Calculated properties

With BEEF-vdW, we obtain for Ca3GeO5 (space group P-43m, cubic) an E_f of -2.64 eV per atom.
With PBEsol, we obtain for ordered CdSe0.6Te0.4 (space group Imm2, orthorhombic) ((010) in-plane biaxial strain of -1.6%) (remark: without LO-TO splitting) a maximum zone-center phonon frequency (no LO-TO splitting) of 192 1/cm.
With HSEsol, we obtain for Ca6AgAuSn4 (space group I4/mmm) a calculated band-gap energy of 0.00 eV.
With rVV10, we obtain for SbO2At (space group Cmcm, orthorhombic) a V/N of 21.7 Å³/atom.
Calculations on CaS3 (space group Aea2) with PBEsol+D3 yield an electron band mass of 0.61 m_0.
With vdW-DF2, we obtain for B4N3P (space group Cm, monoclinic) an electron band mass of 0.42 m_0.
With GFN1-xTB (tight binding), we obtain for GeSi5C2 (space group Amm2) a lowest zone-center optical phonon frequency (negative if imaginary) of 67.69 1/cm.
With LDA, we obtain for ordered In0.8Ga0.2P0.4Sb0.6 (space group R3m, rhombohedral) ((0001) in-plane biaxial strain of -2%) a V/N of 28.1 Å³/atom.
Calculations on TmBi2O4Br (space group P4/mmm, tetragonal) (+1.5% (001) biaxial strain, out-of-plane dimension fixed) with PBEsol+U yield a net spin moment of 0.25 Bohr magnetons per atom.
With SOGGA, we obtain for ordered Sc0.25Ga0.25Al0.5N (space group R3m, rhombohedral) (remark: without LO-TO splitting) a maximum zone-center phonon frequency (no LO-TO splitting) of 782 1/cm.
With r2SCAN-L, we obtain for AuGaO2 (space group P63/mmc) an E_f of -1.30 eV per atom.
Calculations on CsAgCaTe2 (space group I-4m2) with PBEsol yield an E_f of -1.00 eV per atom.
Calculations on Ba3SSe2 (space group P-3m1, trigonal) with r2SCAN yield a C13 of 29.27 GPa, a C33 of 63.61 GPa, a C44 of 31.24 GPa, a Hill-averaged Poisson ratio of 0.256, a polycrystalline longitudinal sound velocity of 3.928 km/s and a transverse wave speed cT in a polycrystalline solid of 2.251 km/s.
Calculations on ScZn3 (space group P63/mmc) with r2SCAN yield a phonon-limited in-plane resistivity ρab at 300 K of 24.25 μΩ-cm, a c-axis electron-phonon resistivity at 300 K of 18.79 μΩ-cm, a dimensionless electron–phonon coupling λel-ph of 0.396 and an electronic mean free path ℓ at 300 K of 6.518 nm.
With vdW-DF-cx, we obtain for ZrMo (space group P4/nmm, tetragonal) (remark: doubtful) a mean Fermi speed of 3.876 10⁵ m/s.
Calculations on CuAg2Sn (space group I4/mmm, tetragonal) with optB88-vdW yield an E_f of 0.14 eV per atom.